{"formula": "amorphous In-Zn oxide (In:Zn = 5:1)", "case": "O atom (neighbours Zn at 2.05 Å (which has 5 O), In at 2.14 Å (5 O), In at 2.17 Å (6 O), In at 2.17 Å (5 O); 3.39 Å from the defect) at an O vacancy (charge +2; the missing O was bonded to 3 In and 1 Zn; nearest metals Zn at 1.3 Å, In at 2.3 Å, In at 2.4 Å, In at 2.9 Å and Zn at 3.2 Å), 1 eV broadening, energy scale calibrated to ZnO's measured peak", "xc": "r2SCAN with a full core hole", "remark": "such values missed their lab check; a learned potential made the glass; includes a lasting rearrangement of the glass", "X-ray absorption onset E_onset at the O K edge (0.25 Mb criterion) [eV]": 531.56, "intensity-weighted mean energy of the O K-edge absorption (528–548 eV) [eV]": 538.23, "O K-edge XANES peak energy (peak 1 of 3) [eV]": 533.3, "energy of the 2nd of 3 maxima in the oxygen K-edge X-ray absorption spectrum [eV]": 535.6, "O K-edge absorption peak energy (3rd of 3 peaks) [eV]": 540.3}
{"formula": "gas-phase insertion MoCp2Cl2 + SiCl2 → Mo(SiCl3)Cp2Cl", "xc": "PBE0-D3(BJ)//ωB97X-D3(BJ)", "remark": "the same calculation in ωB97M-V missed its lab check on transition metals' reaction enthalpies", "enthalpy change of the reaction at 298 K [kJ/mol]": -266.9}
{"formula": "cubic yttrium(III) oxide", "sg": "Ia-3", "case": "silicon–nitrogen complex (Si_Y–N_O), charge +2, on the Y site with 6 O at 2.25 to 2.33 Å, atom: Si with 3 O at 1.67 to 1.68 Å and 1 N at 1.74 Å, part of the defect", "xc": "r2SCAN ΔSCF", "remark": "such values missed their lab check; the frozen core may make Si's shifts 10 to 20% too large", "Si 2p core-level binding energy shift relative to substitutional Si on the Y site in charge state +1 [eV]": -0.12, "Si 2p BE shift due to initial-state effects, relative to the Si-on-Y defect at q = +1 [eV]": -0.02, "final-state component of the Si 2p CLS (vs. Si_Y with q = +1) [eV]": -0.10}
{"formula": "clean Pt(111)", "case": "band of the antisymmetric Pt-O stretch of O bonded to three Pt (2 modes per cell) at the reacting site after the step RuO4 → RuO3* + O*, cell covering 1.1 square nanometres", "xc": "rev-vdW-DF2", "remark": "not checked against measurements; the product may have lower forms", "I_IR per cell (E ⊥ surface) [km/mol]": 0.0}
{"formula": "Al on Ga's site with added F near the interface of amorphous HfO2 on amorphous InGaZnO4", "case": "1.0 Å into the amorphous InGaZnO4 from interface 1", "xc": "TASK", "remark": "one site in one model; the passivant doesn't stay bonded at the defect; includes a wider rearrangement of the stack; involves a charge at which the stack's own anions bond to each other; the same calculation in HSE06 missed its lab check", "(+1/-1) charge transition level above the a-InGaZnO4 VBM [eV]": 1.01}
{"formula": "P_W substitutional defect in amorphous W50Si20N30", "case": "sample mean, one value per site", "xc": "DFT-r2SCAN", "remark": "not checked against measurements; a learned potential made the glass; some hops don't start from their lowest state; sites were chosen for an easy hop of the host's atom", "jump barrier into an adjacent tungsten vacancy [eV]": 0.77}
{"formula": "Ru at the Σ3 (112)[1-10] symmetric tilt grain boundary (coherent twin) in bcc W", "case": "on W sites, solute coverage 2.71 atoms/nm²", "xc": "PBEsol + Landauer transport", "remark": "the same calculation in r2SCAN missed its lab check on pure metals' clean boundaries; the functionals differ widely on the added resistance; may not be converged", "change in specific resistance relative to the clean grain boundary [fΩ m²]": 0.045, "area-specific resistance [fΩ m²]": 1.01, "mean electron reflectance [%]": 48.2, "Landauer–Büttiker conductance per unit area [×10¹⁵ S/m²]": 0.4773}
{"formula": "amorphous GaZnO_x (Ga/Zn = 5/1)", "case": "O atom (bonded to 3 Ga; 2.80 Å from the defect) at interstitial H (charge -1; as H on metal; nearest metals Ga at 1.5 Å, Ga at 2.7 Å, Ga at 2.8 Å, Ga at 3.2 Å and Zn at 3.4 Å)", "xc": "DFT-r2SCAN", "remark": "such values missed their lab check; a learned potential made the glass; usually not the lowest form at this charge", "¹⁷O QCC (C_Q) [MHz]": 5.46, "asymmetry parameter of the nuclear quadrupole interaction": 0.26}
{"formula": "antipolar orthorhombic (Pbca) HfO2 with Sr on 3.12% of the cation sites, compensating vacancies on 1.56% of the O sites and uncompensated vacancies on 3.12% of the O sites", "case": "stress-free, one quasi-random Hf31SrO61 cell", "xc": "DFT-r2SCAN", "remark": "not checked against measurements", "minimum pseudocubic lattice parameter [Å]": 5.015, "middle pseudocubic lattice parameter [Å]": 5.074, "longest cell edge in the pseudocubic setting [Å]": 5.244}
{"formula": "amorphous 2:1:3 indium-gallium-zinc oxide", "case": "O atom (bonded to 2 In and 1 Zn at 1.98 to 2.12 Å), pristine, quenched model 3", "xc": "HSE06 on r2SCAN geometries", "remark": "such values missed their lab check; a learned potential made the glass", "¹⁷O QCC (C_Q) [MHz]": 5.11}
{"formula": "diamond (carbon)", "case": "oxygen–aluminum complex (O_C–Al_C), spin-1/2 center with charge -2 and roughly C1 symmetry", "xc": "r2SCAN on HSE06 geometries", "sum of Al atomic spin populations [electrons]": 0.01, "sum of C atomic spin populations [electrons]": 0.89, "sum of O atomic spin populations [electrons]": 0.11}
{"formula": "BN", "sg": "F-43m", "case": "Be on B's site next to Be on B's site, charge -1, spin 1/2, about C2v symmetry, nucleus: B with 4 N at 1.49 to 1.58 Å, 1.49 Å from the atom with the most spin, mean of 2 alike", "xc": "DD-PBE0 on HSE06 geometries", "isotropic ¹¹B hyperfine coupling constant [MHz]": -15.7, "axial part b of the boron-11 hyperfine tensor (where A∥ = a + 2b) [MHz]": 1.69, "C_Q(¹¹B) [MHz]": -0.58, "Voronoi spin population of the atom [electrons]": -0.007}
{"formula": "aqueous cleavage of the Si-H bond of Si-H at a corner of a ten-atom cage cut from silicon and capped with H, as on a (111) face (a cluster model of silicon) by water (helped by NH3)", "case": "3 added explicit waters, c(etchant) = 1 mol/L, along the associative path", "xc": "r2SCAN-D4/SMD//B3LYP-D4", "remark": "this method missed its lab check", "Gibbs free energy of the reactant complex relative to the separated reactants at 25 °C [kJ/mol]": 29.7, "first transition-state free energy with respect to infinitely separated reactants (silicon–oxygen bond formation and hydrogen transfer, 25 °C) [kJ/mol]": 77.9, "Gibbs free energy at 25 °C of adduct intermediate Int1 referenced to the infinitely separated reactants [kJ/mol]": 65.7, "ΔG(isolated reactants → transition state 2) for cleavage of the Si–H bond at 25 °C [kJ/mol]": 104.7, "relative Gibbs energy ΔG of INT2 (bond cleaved, incoming group bound to the central atom, 25 °C, separated reactants as zero) [kJ/mol]": 80.7, "Gibbs free energy of the product complex relative to the separated reactants at 25 °C [kJ/mol]": -30.8}
{"formula": "monoclinic ZrO2", "sg": "P21/c", "case": "Hf on Zr's site next to Y on Zr's site, charge -1, atom: O with 2 Zr at 2.14 to 2.22 Å, 1 Hf at 2.18 Å and 1 Y at 2.25 Å, 2.2 Å from the defect", "xc": "DFT-r2SCAN", "ground-state Bader charge of O [e]": -1.37, "Δq_Bader(O) relative to the pristine bulk [e]": -0.01}
{"formula": "TaC", "sg": "Fm-3m", "case": "interstitial I, most stable site, I takes a site of C and pushes that atom out, I next to 6 Ta and 12 C, host C displaced off the lattice sites, I taken from I2 gas", "xc": "DFT-r2SCAN", "remark": "not checked against measurements; the small cell strains the interstitial, raising its energy", "E_sol (no ZPE) [eV]": 14.22, "solution energy E_sol including zero-point energy [eV]": 14.25}
{"formula": "amorphous In-Ga oxide (In:Ga = 1:2)", "case": "Ga atom (bonded to 4 O; 3.40 Å from the defect) at interstitial H (charge -1; as H on metal; nearest metals Ga at 1.7 Å, In at 2.1 Å, Ga at 2.5 Å, Ga at 3.1 Å and Ga at 3.4 Å)", "xc": "DFT-r2SCAN", "remark": "such values missed their lab check; a learned potential made the glass; usually not the lowest form at this charge", "⁷¹Ga quadrupole coupling constant (C_Q) [MHz]": 16.2, "asymmetry parameter of the nuclear quadrupole interaction": 0.40}